Compound, Symmetry, Case, Theory, Remark, Result
Mg3InGaO6, R3m, at 600 K, r²SCAN, -, phononic part of the thermal conductivity 10 W/m·K; κ_L (isotopically pure) 10 W/m·K; κ_ph with boundary scattering for 100 nm grains 7.0 W/m·K; lattice component of thermal diffusivity 3.1 mm²/s; isochoric volumetric heat capacity 3.26 MJ/(m³ K); heat-capacity-weighted anharmonic linewidth (% of frequency) 2.5
AgMgGaF6, No. 163, n-type conduction, HSE06 with spin–orbit coupling, -, Seebeck coefficient at 600 K and a carrier concentration of 1e+18 cm⁻³ -501 uV/K; Seebeck coefficient at 600 K and a carrier concentration of 1e+19 cm⁻³ -305 uV/K; Seebeck coefficient at 600 K and a carrier concentration of 1e+20 cm⁻³ -132 uV/K
MgFeTi4O10, Amm2, at 600 K, r2SCAN+U, -, cubic-to-harmonic force ratio in percent at classical thermal displacements 20; percentage share of four-phonon interactions in the scattering of heat-conducting phonons 13; tunnelling contribution as a percentage of thermal conductivity 26
MgPtTeO6, No. 163, at 300 kelvin, r²SCAN, -, "a-axis κ_ph within one 100 nm crystallite 13 W/m·K; single-grain lattice thermal conductivity κ_l (b axis, 100 nm grain) 13 W/m·K; phonon thermal conductivity in the c direction inside one 100 nm grain 4.0 W/m·K"
RhAsP, No. 14, p-type conduction, r2SCAN with spin–orbit coupling, "The undoped crystal's own electrons and holes change the coefficient by 10 μV/K or more up to 10¹⁸ per cm³ at 600 K and up to 10¹⁹ at 900 K, and the second set's often at heavier doping and lower temperature too. Those values hang on the gap, and on giving electrons and holes the same relaxation time. r2SCAN usually makes a gap too narrow. HSE06 gives these bands a gap of 0.87 eV", Seebeck coefficient at 900 K and a carrier concentration of 1e+18 cm⁻³ 247 uV/K; Seebeck coefficient at 900 K and a carrier concentration of 1e+19 cm⁻³ 335 uV/K; Seebeck coefficient at 900 K and a carrier concentration of 1e+20 cm⁻³ 270 uV/K; Seebeck coefficient at 900 K and a carrier concentration of 1e+21 cm⁻³ 121 uV/K
InGeSbO6, P42nm, -, r²SCAN, -, wavenumber ν̃ of the most intense IR line 454 cm^-1; highest infrared intensity among the vibrational modes 2335 km/mol; total infrared absorption intensity 7084 km/mol; highest polar longitudinal optical phonon frequency 791 cm^-1
Ba2MnTe3, Pnma, -, r2SCAN+rVV10, -, S11 at 0 K 31.2 1/TPa; S22 at 0 K 22.8 1/TPa; S33 at 0 K 21.9 1/TPa; S12 at 0 K -10.7 1/TPa; S13 at 0 K -8.35 1/TPa; S23 at 0 K -3.69 1/TPa
Sr3Sc(BO3)3, No. 148, at 300 kelvin, r²SCAN, -, cubic-to-harmonic force ratio in percent at classical thermal displacements 13; percentage share of four-phonon interactions in the scattering of heat-conducting phonons 9; tunnelling contribution as a percentage of thermal conductivity 23
CoMn3O8, No. 186, -, r2SCAN+U, without LO-TO splitting, top zone-centre optical mode 732 cm^-1
wurtzite MgSe, P63mc, -, r2SCAN and r2SCAN+rVV10, signs depend on the cell's orientation, r33 Pockels coefficient 1.02 pm/V; r13 Pockels coefficient -0.14 pm/V; r51 Pockels coefficient -0.07 pm/V
C7H2NBr2Cl, No. 11, -, r2SCAN+rVV10, -, maximum phonon frequency 3210 cm^-1; DOS-weighted average phonon frequency ω_av 782 cm^-1; first-moment Debye temperature 1499 K; largest frequency gap in the phonon band structure 917 cm^-1; phonon zero-point energy E_ZP 145.4 meV atom⁻¹; isochoric specific heat capacity (298 K) 0.585 kJ/(kg K)
Sr2CaAl2As4, No. 12, -, r2SCAN+rVV10 and r2SCAN, -, average ħω_LO 26 meV
CaBi2Se4, No. 166, at 300 kelvin, r2SCAN+rVV10, -, upper cut-off frequency enclosing 50% of the integrated spectral thermal conductivity κ(ω) 35 cm^-1; upper cut-off frequency enclosing 90% of the integrated spectral thermal conductivity κ(ω) 93 cm^-1
Zn2ScSbO6, No. 146, n-type conduction, r2SCAN with spin–orbit coupling, -, Seebeck coefficient at 900 K and a carrier concentration of 1e+18 cm⁻³ -501 uV/K; Seebeck coefficient at 900 K and a carrier concentration of 1e+19 cm⁻³ -306 uV/K; Seebeck coefficient at 900 K and a carrier concentration of 1e+20 cm⁻³ -131 uV/K
BaVO2(AsO4), No. 14, -, r²SCAN, -, highest polar longitudinal optical phonon frequency 993 cm^-1
LiSr3OsO6, No. 167, at 300 kelvin, r²SCAN, -, phononic part of the thermal conductivity 3.2 W/m·K; κ_L (isotopically pure) 3.2 W/m·K; κ_ph with boundary scattering for 100 nm grains 2.5 W/m·K; lattice component of thermal diffusivity 1.3 mm²/s; isochoric volumetric heat capacity 2.51 MJ/(m³ K); heat-capacity-weighted anharmonic linewidth (% of frequency) 4.6
InF, No. 129, -, r2SCAN+rVV10, -, enthalpy of formation -1.87 eV per atom
SrZnCr2O8, R-3, -, r²SCAN, -, "Sr c-axis RMS displacement at 298 K 0.141 Å; u_rms,⊥c(Sr, 298 K) 0.123 Å; Zn c-axis RMS displacement at 298 K 0.107 Å; u_rms,⊥c(Zn, 298 K) 0.093 Å; Cr c-axis RMS displacement at 298 K 0.087 Å; u_rms,⊥c(Cr, 298 K) 0.082 Å"
CsRbHgBr4, P21/m, -, r2SCAN+rVV10, -, calculated band-gap energy 2.66 eV
MoF5, No. 12, -, r2SCAN+U+rVV10, -, F_vib(50 K) 57 meV atom⁻¹; F_vib(100 K) 54 meV atom⁻¹; F_vib(200 K) 40 meV atom⁻¹; F_vib(298 K) 17 meV atom⁻¹; F_vib(600 K) -91 meV atom⁻¹; F_vib(1000 K) -289 meV atom⁻¹
C11H8Cl2N2OZn, C2/c, electrons, r2SCAN with spin–orbit coupling, "The electrons are so heavy that they may hop rather than move in bands, which the calculation assumes", Seebeck coefficient at 600 K and a carrier concentration of 1e+18 cm⁻³ -720 uV/K; Seebeck coefficient at 600 K and a carrier concentration of 1e+19 cm⁻³ -522 uV/K; Seebeck coefficient at 600 K and a carrier concentration of 1e+20 cm⁻³ -324 uV/K; Seebeck coefficient at 600 K and a carrier concentration of 1e+21 cm⁻³ -124 uV/K
ZnRh2Se4, No. 227, -, r2SCAN with spin–orbit coupling, "The undoped crystal's own electrons and holes change the coefficient by 10 μV/K or more up to 10¹⁹ per cm³ at 600 K and up to 10²⁰ at 900 K, and the second set's often at heavier doping and lower temperature too. Those values, of which some even have their sign reversed, hang on the gap, and on giving electrons and holes the same relaxation time. r2SCAN usually makes a gap too narrow. HSE06 gives these bands a gap of 1.17 eV", Seebeck coefficient at zero doping and 300 K with 1/τ(E) ∝ DOS(E) -1001 uV/K; Seebeck coefficient at zero doping and 600 K with 1/τ(E) ∝ DOS(E) -504 uV/K; Seebeck coefficient at zero doping and 900 K with 1/τ(E) ∝ DOS(E) -344 uV/K
CsAl(NH2)4, No. 85, -, r2SCAN+rVV10 and r2SCAN, -, electron–LO-phonon coupling constant α_e 3.15; electron polaron stabilization energy 117 meV; polaron mass for electrons 0.79 mₑ; Fröhlich coupling constant α for holes 14.0; average ħω_LO 36 meV
ZnIr2S4, No. 227, n-type conduction, r2SCAN with spin–orbit coupling, "The undoped crystal's own electrons and holes change the coefficient by 10 μV/K or more up to 10¹⁸ per cm³ at 900 K, and the second set's often at heavier doping and lower temperature too. Those values hang on the gap, and on giving electrons and holes the same relaxation time. r2SCAN usually makes a gap too narrow. HSE06 gives these bands a gap of 2.13 eV", Seebeck coefficient at 300 K and a carrier concentration of 1e+18 cm⁻³ -577 uV/K; Seebeck coefficient at 300 K and a carrier concentration of 1e+19 cm⁻³ -380 uV/K; Seebeck coefficient at 300 K and a carrier concentration of 1e+20 cm⁻³ -196 uV/K; Seebeck coefficient at 300 K and a carrier concentration of 1e+21 cm⁻³ -79 uV/K